Computed values

Q: What does r2SCAN give for YMgPt4Ga2 (R-3m)?
A: The field gradient Vzz (Y) is -2.64 ×10²¹ V/m², the field gradient's asymmetry (Y) is 0.00, the field gradient Vzz (Mg) is -0.10 ×10²¹ V/m², the field gradient's asymmetry (Mg) is 0.00, the quadrupole coupling size (Mg) is 0.460 MHz and the highest NQR line (Mg) is 0.138 MHz.

Task: estimate the r²SCAN+U result for Li6CoFe(CO3)2(PO4)2 (Pm).
Answer: field gradient Vzz (Co) -9.03 ×10²¹ V/m², field gradient's asymmetry (Co) 0.70, quadrupole coupling size (Co) 91.7 MHz, highest NQR line (Co) 18.6 MHz, field gradient Vzz (Fe) 13.7 ×10²¹ V/m² and field gradient's asymmetry (Fe) 0.39

Q: What does r2SCAN give for VRhZn (P4/nmm, No. 129)?
A: The field gradient Vzz (V) is 0.69 ×10²¹ V/m², the field gradient's asymmetry (V) is 0.00, the quadrupole coupling size (V) is 0.864 MHz, the highest NQR line (V) is 0.185 MHz, the field gradient Vzz (Rh) is -5.25 ×10²¹ V/m² and the field gradient's asymmetry (Rh) is 0.00.

Q: What does r2SCAN give for La2YSbO7 (Imma, No. 74)?
A: The field gradient Vzz (Y) is 10.9 ×10²¹ V/m², the field gradient's asymmetry (Y) is 0.45, the field gradient Vzz (Sb) is 10.9 ×10²¹ V/m², the field gradient's asymmetry (Sb) is 0.33, the quadrupole coupling size (Sb) is 143 MHz and the highest NQR line (Sb) is 42.1 MHz.

Q: What does r²SCAN+rVV10 give for double perovskite Cs2NaSmCl6?
A: The field gradient Vzz (Cs) is 0.00 ×10²¹ V/m², the field gradient Vzz (Na) is 0.00 ×10²¹ V/m², the field gradient Vzz (Sm) is 0.00 ×10²¹ V/m², the field gradient Vzz (Cl) is 2.41 ×10²¹ V/m², the field gradient's asymmetry (Cl) is 0.00 and the quadrupole coupling size (Cl) is 4.77 MHz.

Q: What does r2SCAN give for Ca2Mg3Zn3Ge3 (P-62m)?
A: The field gradient Vzz (Ge) is -0.97 ×10²¹ V/m², the field gradient's asymmetry (Ge) is 0.07, the quadrupole coupling size (Ge) is 4.62 MHz and the highest NQR line (Ge) is 0.770 MHz.

Task: estimate the r²SCAN+U result for Li6CoBr6Cl2 (R-3m).
Answer: field gradient Vzz (Co) 8.21 ×10²¹ V/m², field gradient's asymmetry (Co) 0.00, quadrupole coupling size (Co) 83.3 MHz, highest NQR line (Co) 17.9 MHz, field gradient Vzz (Br) 6.83 ×10²¹ V/m² and field gradient's asymmetry (Br) 0.13

Q: What does r2SCAN give for Na5Sm4Si4O16F (I-4, No. 82)?
A: The field gradient Vzz (Si) is 1.07 ×10²¹ V/m², the field gradient's asymmetry (Si) is 0.24, the field gradient Vzz (F) is -3.49 ×10²¹ V/m² and the field gradient's asymmetry (F) is 0.00.

Task: estimate the r2SCAN result for Sr2Cu4SnSb3 (P-4m2, No. 115).
Answer: field gradient Vzz (Sr) 1.97 ×10²¹ V/m², field gradient's asymmetry (Sr) 0.41, quadrupole coupling size (Sr) 14.5 MHz, highest NQR line (Sr) 2.38 MHz, field gradient Vzz (Sn) -24.4 ×10²¹ V/m² and field gradient's asymmetry (Sn) 0.00

Task: estimate the r2SCAN result for YMgGa6 (P4/mmm, No. 123).
Answer: field gradient Vzz (Y) 1.83 ×10²¹ V/m², field gradient's asymmetry (Y) 0.00, field gradient Vzz (Mg) 0.05 ×10²¹ V/m², field gradient's asymmetry (Mg) 0.00, quadrupole coupling size (Mg) 0.243 MHz and highest NQR line (Mg) 0.073 MHz

Task: estimate the r2SCAN result for Ca3Ni2Cu2As4 (P-3m1, No. 164).
Answer: field gradient Vzz (Ni) 3.86 ×10²¹ V/m², field gradient's asymmetry (Ni) 0.00, quadrupole coupling size (Ni) 15.1 MHz, highest NQR line (Ni) 7.56 MHz, field gradient Vzz (Cu) 8.77 ×10²¹ V/m² and field gradient's asymmetry (Cu) 0.00

Task: estimate the r²SCAN+U result for CsFeAsF6 (C2).
Answer: field gradient Vzz (Cs) -8.33 ×10²¹ V/m², field gradient's asymmetry (Cs) 0.13, quadrupole coupling size (Cs) 0.691 MHz, highest NQR line (Cs) 0.148 MHz, field gradient Vzz (Fe) 8.97 ×10²¹ V/m² and field gradient's asymmetry (Fe) 0.03

Task: estimate the r2SCAN result for MgNi3Sn2 (P6/mmm, No. 191).
Answer: field gradient Vzz (Mg) 0.34 ×10²¹ V/m², field gradient's asymmetry (Mg) 0.00, quadrupole coupling size (Mg) 1.64 MHz, highest NQR line (Mg) 0.492 MHz, field gradient Vzz (Ni) 3.71 ×10²¹ V/m² and field gradient's asymmetry (Ni) 0.24

Task: estimate the r²SCAN+rVV10 result for TlZnGaCl4 (P21/m).
Answer: field gradient Vzz (Ga) -2.83 ×10²¹ V/m², field gradient's asymmetry (Ga) 0.40, quadrupole coupling size (Ga) 11.7 MHz and highest NQR line (Ga) 6.00 MHz

Q: What does r2SCAN give for Y8RuAl3 (P63mc, No. 186)?
A: The field gradient Vzz (Ru) is 1.45 ×10²¹ V/m², the field gradient's asymmetry (Ru) is 0.00, the quadrupole coupling size (Ru) is 16.1 MHz, the highest NQR line (Ru) is 4.84 MHz, the field gradient Vzz (Al) is 1.13 ×10²¹ V/m² and the field gradient's asymmetry (Al) is 0.57.

Task: estimate the r2SCAN result for CoNiRh (Imm2, No. 44).
Answer: field gradient Vzz (Co) -0.57 ×10²¹ V/m², field gradient's asymmetry (Co) 1, quadrupole coupling size (Co) 5.80 MHz, highest NQR line (Co) 1.11 MHz, field gradient Vzz (Ni) 1.67 ×10²¹ V/m² and field gradient's asymmetry (Ni) 0.19